Simulation summary

Crystal & Symmetry & Case & Theory & Result & lab value \\
\hline
Li4SrP2 & R-3m & holes & HSE06 with spin–orbit coupling & thermopower S with 1e+18 carriers/cm³ at 300 K 507 μV/K; thermopower S with 1e+19 carriers/cm³ at 300 K 314 μV/K; thermopower S with 1e+20 carriers/cm³ at 300 K 142 μV/K; thermopower S with 1e+21 carriers/cm³ at 300 K 35 μV/K & - \\
rhombohedral BaTiO3 & R3m & at 300 K & r2SCAN & lattice thermal conductivity κL 7.3 W/(m K); kL (no isotope scattering) 7.4 W/(m K); phonon thermal conductivity for a grain size of 100 nm 5.1 W/(m K); lattice thermal diffusivity αL 2.9 mm²/s; isochoric heat capacity Cv 2.56 MJ/(m³ K); heat-capacity-weighted anharmonic phonon linewidth as a percentage of frequency 2.5 & BaTiO3 (P4mm): thermal conductivity = 0.048 W/(cm K) (polycrystal, 300 K) \\